layered VLiO2 [R-3m, rhombohedral]; r²SCAN0 (remark: in its own antiferromagnetic order); magnetic moment per atom 0.00 μB/atom
cubic gadolinium gallium garnet (Gd3Ga5O12) [Ia-3d, cubic]; r²SCAN+D4 (remark: in its own antiferromagnetic order); magnetic moment per atom 0.00 μB/atom
siderite (iron carbonate) [R-3c, rhombohedral]; BEEF-vdW (remark: in its own antiferromagnetic order); magnetic moment per atom 0.00 μB/atom
orthorhombic NiLa3 [Pnma, orthorhombic]; vdW-DF-cx; magnetic moment per atom 0.00 μB/atom